## MnPd2Pb [Fm-3m]
HSE06 results
calculated energy band gap: 0.00 eV

## LuAlTa2O8 [Imm2]
r2SCAN results
calculated energy band gap: 3.39 eV

## Pt2IBr3 [P1], -3% biaxial strain in the (001) plane
PBEsol results
calculated energy band gap: 1.12 eV

## Ga2AlInAs3Sb [Cm], +2% (100) biaxial strain, out-of-plane dimension fixed
HSEsol+SOC results
calculated energy band gap: 0.63 eV

## NaCaAs [F-43m]
GW (G₀W₀@PBE) results
calculated energy band gap: 2.43 eV

## MgLaCu2 [Fm-3m], under biaxial strain of +1.2% in the (111) plane
optB88-vdW results
calculated energy band gap: 0.00 eV

## Sc3CuO6 [P-1], +1.5% biaxial strain in the (010) plane
HSE06 results
calculated energy band gap: 2.07 eV

## CuNiGe3O8 [Cm]
evGW0@r²SCAN results
calculated energy band gap: 4.31 eV

## NS [P21/c]
PBEsol+D4 results
remark: doubtful: a label or description may not fit the structure that was computed
calculated energy band gap: 1.68 eV

## PdNi5 [P-6m2]
PBEsol results
calculated energy band gap: 0.00 eV

## VHfS3Se [P3m1]
r²SCAN+D3(BJ) results
calculated energy band gap: 0.00 eV

## Cd2HgZnSe4 [Cm], under biaxial strain of -1.6% in the (001) plane
TASK results
calculated energy band gap: 1.38 eV

## sphalerite-type CdSe, under biaxial strain of +1.5% in the (111) plane
PBE0 results
calculated energy band gap: 1.76 eV
experiment: unstrained CdSe (zincblende, F-43m): band gap = 1.7 eV (300 K)

## ZrIrCu [Cmcm], 15 GPa
r2SCAN results
calculated energy band gap: 0.00 eV

## V2Au [P-1]
HISS results
calculated energy band gap: 0.00 eV

## Na2Ga2OSe3 [C2], uniaxial [010] strain of -1%
HSE06 results
calculated energy band gap: 2.76 eV